Simulation summary

TiSi₇C₈ in Cm, substitutional boron impurity at the carbon site (site 6 of 8), site fraction 1/16 | HSE06 | calculated widest gap near the Fermi level: 1.338 eV | calculated gap between filled and empty levels: 1.338 eV | net spin moment of the cell: 1 μB | largest spin moment on one atom: 0.362 μB
Zr3Ta4C7 in Cm, Hf substituting for Zr (site 2 of 3), 1 in 9 | HSE06 | substitution energy: -0.10 eV
CrRu₃ in Imm2, neutral ruthenium antisite on the chromium site, 36 atoms per supercell | r2SCAN | density of states within about 0.4 eV of the Fermi level: 0.922 states/eV per atom
KLaSSe in R3m, (11-20) surface, 10.8 Å film | LDA | calculated band gap: 1.91 eV
CoPt₃Ni₃ in Imm2 | PBEsol | density of states within about 0.4 eV of the Fermi level: 1.319 states/eV per atom | spin polarisation near the Fermi level: -47.01 % | largest spin moment on one atom: 1.921 μB
AlIn2Ga3PAs5 in R3 | PET-OMat-S (machine-learned potential) | shear modulus (Hill average): 33.14 GPa | Young's modulus (Hill average): 83.45 GPa | elastic constant C11: 103.8 GPa | elastic constant C12: 39.45 GPa | elastic constant C13: 27.27 GPa | elastic constant C33: 123.9 GPa
NiAgCu₂ in P4/mmm, substitutional aluminum impurity at the nickel site, site fraction 1/8 | r2SCAN | substitution energy: -1.35 eV
Ni₂ZnPb₄ in C2/m | HISS | volume: 21.5 Å³ per atom